With HSE06-D3(BJ)//r2SCAN+rVV10, we obtain for the reaction Hf(N2H4)* + 4 F* → Hf vacancy + HfF4(N2H4)(g) at a top Hf atom (originally bonded to 6 F) on HfF<sub>4</sub>(100) surface (simulation cell with a 1.52 nm² cross-section parallel to the surface) (remark: not checked against measurements) a desorption energy of the etch product of 4.02 eV. Calculations on the reaction Mg(tfac)* + F* → Mg vacancy + MgF(tfac)(g) (tfac = trifluoroacetylacetonate) at a top Mg atom (originally bonded to 5 F) on MgF<sub>2</sub>(110) surface (simulation cell with a 1.58 nm² cross-section parallel to the surface) with r2SCAN+rVV10 (remark: not checked against measurements) yield a desorption energy of the etch product of 5.90 eV. Calculations on the reaction La(Me2amd)* + 2 Cl* → La vacancy + LaCl2(Me2amd)(g) (Me2amd = N,N'-dimethylacetamidinate) at a top La atom (originally bonded to 8 Cl) on LaCl3(10-10) (1.96 nm² cell) with rev-vdW-DF2//r2SCAN+rVV10 (remark: not checked against measurements) yield a desorption energy of the etch product of 4.14 eV. With RPBE//r2SCAN+rVV10, we obtain for the reaction Sc(NMe2)2* + F* → Sc vacancy + ScF(NMe2)2(g) at a top Sc atom (originally bonded to 6 F) on ScF<sub>3</sub> (100) facet at its site of sixfold coordination (simulation cell with a 1.62 nm² cross-section parallel to the surface) (remark: not checked against measurements; a state may be metastable; includes a rearrangement of the surface; the vacancy's form may be peculiar to r2SCAN+rVV10) a desorption energy of the etch product of 3.08 eV. Calculations on the reaction In(OH)3* → In vacancy + In(OH)3(g) at a top In atom (originally bonded to 6 F) on InF3(01-12) (1.17 nm² cell) with r2SCAN+rVV10 (remark: not checked against measurements) yield a desorption energy of the etch product of 5.60 eV. With ωB97M-V//r2SCAN+rVV10, we obtain for the reaction Zr(DME)* + 4 F* → Zr vacancy + ZrF4(DME)(g) (DME = 1,2-dimethoxyethane) at a top Zr atom (originally bonded to 6 F; already out on the surface, 6.4 Å from its lattice site) on fluorinated m-ZrO<sub>2</sub>(-111), F areal density 18.0 × 10¹⁴ cm⁻² (rebuilt surface structure, A<sub>cell</sub> = 1.33 nm²) (remark: not checked against measurements; includes a rearrangement of the surface; the surface has many rebuilt forms, and lower ones may exist; the surface is metastable, as it has a lower form) a desorption energy of the etch product of 3.68 eV. With r2SCAN+rVV10, we obtain for the reaction Cu(NH2)2* → Cu vacancy + Cu(NH2)2(g) at a top Cu atom (originally bonded to 4 Cl) on CuCl2(001) (1.67 nm² cell) (remark: not checked against measurements; a lower magnetic state may exist; another spin state is close in energy; its electronic state is in doubt) a desorption energy of the etch product of 3.72 eV. Calculations on the reaction Ga(N2H4)2* + 3 F* → Ga vacancy + GaF3(N2H4)2(g) at a top Ga atom (originally bonded to 5 F) on GaF3(01-12) at its fivefold site (2.01 nm² cell) with rev-vdW-DF2//r2SCAN+rVV10 (remark: not checked against measurements; a state may be metastable) yield a desorption energy of the etch product of 4.97 eV.